* BaSr3Ga2 (space group Pmc21): DFT-r2SCAN density of states at the Fermi level 0.55 per eV per atom
* Ba2Pd6InSb (space group R-3m): DFT-r2SCAN density of states at the Fermi level 0.22 per eV per atom
* Ce2NiGa10 (space group I4/mmm): DFT-r2SCAN density of states at the Fermi level 0.23 per eV per atom
* ScNiPdSi3 (space group I4/mmm): DFT-r2SCAN density of states at the Fermi level 0.41 per eV per atom
* Mg2InGa4 (space group P1): DFT-r2SCAN density of states at the Fermi level 0.29 per eV per atom
* Rb4Pu3SnTe8 (space group R-3m): r2SCAN+rVV10 density of states at the Fermi level 0.73 per eV per atom
* Pd3Pt2In (space group P2_1/m): DFT-r2SCAN density of states at the Fermi level 0.79 per eV per atom
* Pd2AgAs (space group Cmcm): DFT-r2SCAN density of states at the Fermi level 0.33 per eV per atom
* Ru (ruthenium metal) (space group P6_3/mmc): DFT-r2SCAN density of states at the Fermi level 1.06 per eV per atom
* Sr2Pt4InGe3 (space group P-4m2): DFT-r2SCAN density of states at the Fermi level 0.51 per eV per atom
* La6Sc2Mg (space group C2/m): DFT-r2SCAN density of states at the Fermi level 1.27 per eV per atom
* SrAu4Bi (space group F-43m): DFT-r2SCAN density of states at the Fermi level 0.35 per eV per atom
* Sc5In3 (space group P63/mcm): DFT-r2SCAN density of states at the Fermi level 1.12 per eV per atom
* BiMgTiO5 (space group P2_1/c): DFT-r2SCAN density of states at the Fermi level 0.17 per eV per atom
* V12IrGe3 (space group Pmmm): DFT-r2SCAN density of states at the Fermi level 1.06 per eV per atom
* La4ZnAl3 (space group P4/mmm): DFT-r2SCAN density of states at the Fermi level 0.70 per eV per atom
* NiPtZn6 (space group Fmmm): DFT-r2SCAN density of states at the Fermi level 0.30 per eV per atom
* Ca3Au (space group P2_1/m): DFT-r2SCAN density of states at the Fermi level 0.85 per eV per atom
* La5Ag4Zn (space group P4/mmm): DFT-r2SCAN density of states at the Fermi level 0.77 per eV per atom
* TiSe5 (space group Cmcm): r2SCAN+rVV10 density of states at the Fermi level 0.008 per eV per atom
* CuAuGa (space group Ama2): DFT-r2SCAN density of states at the Fermi level 0.27 per eV per atom
* Cu4GaAl (space group C2/m): DFT-r2SCAN density of states at the Fermi level 0.22 per eV per atom
* Fe14AlSi (space group P4/mmm): DFT-r2SCAN density of states at the Fermi level 0.53 per eV per atom
* HfTiFeIr (space group F-43m): DFT-r2SCAN density of states at the Fermi level 0.40 per eV per atom
* Fr3AuPo (space group P6_3/m): r2SCAN+rVV10 density of states at the Fermi level 0.15 per eV per atom
* Ca6PtP2 (space group P-62m): r2SCAN+rVV10 density of states at the Fermi level 0.45 per eV per atom
* Li4V2(HPO4)3(PO4) (space group P1): r2SCAN+U density of states at the Fermi level 0.30 per eV per atom
* La6SiAs2Te3 (space group C2/m): r2SCAN+rVV10 density of states at the Fermi level 0.39 per eV per atom
* SrZn2Al6 (space group P4/mmm): DFT-r2SCAN density of states at the Fermi level 0.43 per eV per atom
* Cu3(PF6)F6 (space group Im-3m): DFT-r2SCAN density of states at the Fermi level 0.52 per eV per atom
* ScPd7Si2 (space group I4/mmm): DFT-r2SCAN density of states at the Fermi level 0.27 per eV per atom
* Sc8GaS4 (space group I4/m): DFT-r2SCAN density of states at the Fermi level 0.46 per eV per atom